DFT results

PBEsol on HSE06 geometries gives the Naᵢ–Au_Si complex in diamond cubic Si (space group Fd-3m) (charge +1, spin 1/2, about Cs symmetry, nucleus: Na with 9 Si at 2.52 to 2.84 Å and 1 Au at 2.68 Å, part of the defect, 4.47 Å from the atom with the most spin) (remark: the ground state is unsure) a ²³Na quadrupolar coupling constant C_Q of -0.68 MHz and a spin density integrated over the atom's Voronoi cell of 0.005 electrons.